First-principles data

[HSE06 on r²SCAN geometries] Cd-doped InP (F-43m, 6.25% of In sites substituted, 1.2×10²¹ cm⁻³), ordered neutral dopants, r2SCAN+rVV10 lattice parameters of the pristine host, spin-orbit coupling neglected (remark: this method missed its lab check): calculated change in the band gap (undoped host with as many holes in jellium) = -0.009 eV, rise of the absorption edge (undoped host with as many holes in jellium) = 0.531 eV, optical effective mass (undoped host with as many holes in jellium) = 0.523 m_e, unscreened plasma energy (undoped host with as many holes in jellium) = 1.80 eV
[transition-state theory on r²SCAN-D4//PBE0-D3(BJ) with Lindemann falloff] the gas-phase reaction Al(CH3CH(CH2)CH3)2(CH2CHCH2) → Al(CH3CH(CH2)CH3)(CH2CHCH2)(CH3) + CH3CHCH2 (remark: the same calculation in ωB97M-V missed its lab check on main-group rates; a bond opens before this saddle, over an unknown barrier): log10 of an upper bound on the rate constant in s⁻¹ (300 °C, in 100 Pa of N2) = 0.4
[r²SCAN+rVV10] wurtzite AlN with In on 8.33% of the cation sites, (0001) film at -2% biaxial strain, one quasi-random Al44In4N48 cell, lowest unconstrained path found for polarization reversal in 48 formula units: volume per cation site (at the transition state) = 21.31 Å³, c/a ratio (at the transition state) = 1.692, calculated band gap (at the transition state) = 3.61 eV
[dielectric-dependent range-separated hybrid r²SCAN] C on S's site beside C on S's site in the same plane in free-standing monolayer 2H-MoS2 (remark: such values missed their lab check): transition level above valence band (+1/0) = 0.15 eV, transition level below conduction band (+1/0) = 2.60 eV, transition level relative to the vacuum level (+1/0) = -6.51 eV, transition level above valence band (0/-1) = 1.69 eV, transition level below conduction band (0/-1) = 1.06 eV, transition level relative to the vacuum level (0/-1) = -4.97 eV
[r²SCAN on r²SCAN+rVV10 geometries] SiO2 (amorphous, 4.1 surface OH per nm²), O atom (bonded to C and Ti; one of 3 alike) of intact adsorbed Ti(OMe)4, 0.69 nm⁻² coverage (remark: one small patch, and a learned potential made the glass; the surface is metastable, as it has a lower form): Bader charge of O (ground state) = -1.12 e, Bader charge of O (with the core hole, counting its charge) = -0.67 e, adsorbate's gain of Bader electrons with the core hole (which overstates the charge transfer) = 0.12, range of the initial-state O 1s shifts over the like atoms (highest less lowest) = 0.31 eV
[RPBE on r²SCAN geometries] magnesium oxide (space group Fm-3m), primary Mg recoil, one simulation of a primary knock-on atom with 6 bonds to oxygen, 0 K cell of 184 atoms, launched with 117 eV roughly 3° off [100] and 3° from head-on toward a bonded neighbor, launch line passing 0.1 Å from the oxygen atom 2.1 Å ahead (remark: not checked against measurements): potential energy over the perfect crystal's (at the trajectory's highest frame) = 69.40 eV
[scalar-relativistic r²SCAN] two-atom system of uncharged Ir and Bi in free space, zero of energy at infinitely separated atoms, lowest electronic state obtained (remark: not checked against measurements): interaction energy (1 Å apart) = 386.7 eV, interaction energy (1.1 Å apart) = 247.8 eV
[rev-vdW-DF2] bare (100)-oriented copper surface, ordered monolayer of the thiol C4H10S (R-SH → RS* + ½ H2, R = butyl), grafting density 4.51 molecules/nm², 2 per simulation cell (remark: not checked against measurements; without the metal adatoms that real thiolates bind): reaction energy per molecule (from the uncoated surface and the gas, negative if favourable) = -1.69 eV, reaction energy per area (from the uncoated surface and the gas, negative if favourable) = -7.6 eV/nm²